rev-vdW-DF2 predicts that a nanosheet of ordered TiS0.5Se1.5 (on the lattice of Sn2SSe3) has a computed band-gap energy of 0.72 eV. r2SCAN predicts that InAl2N3 in #186 has a computed band-gap energy of 1.72 eV. RPBE predicts that ordered Zr0.5Ti0.5Ge in #38 (+2% biaxial strain in the (001) plane) has a computed band-gap energy of 0.00 eV. HSE06@PBE predicts that ordered BaZr0.5Hf0.5O3 in #123 (started as P4mm) has a computed band-gap energy of 5.11 eV.